r2SCAN run on cubic W in Im-3m, No. 229, sheared along [-1-11] on the (112) plane with hydrostatic pressure held at 8 GPa, remaining stresses relaxed, stress and strain referenced to the hydrostatically compressed crystal finished: true shear stress (at 1.4% shear strain) = 2.52 GPa, true shear stress (at 3.5% shear strain) = 6.19 GPa, true shear stress (at 7% shear strain) = 11.7 GPa, true shear stress (at 10.5% shear strain) = 16.1 GPa, true shear stress (at 14% shear strain) = 19.2 GPa, true shear stress (at 17.5% shear strain) = 20.2 GPa
RPBE run on cubic Al in Fm-3m, No. 225, (111)[11-2] shear superimposed on a constant hydrostatic tensile stress of 2 GPa, other stress components relaxed, stress and strain relative to the hydrostatic state (remark: past the first instability in r2SCAN) finished: true shear stress (at 17.5% shear strain) = 2.61 GPa, true shear stress (at 19.8% shear strain) = 2.67 GPa, true shear stress (at 21% shear strain) = 2.65 GPa, true shear stress (at 22.8% shear strain) = 2.58 GPa, true shear stress (at 24.5% shear strain) = 2.43 GPa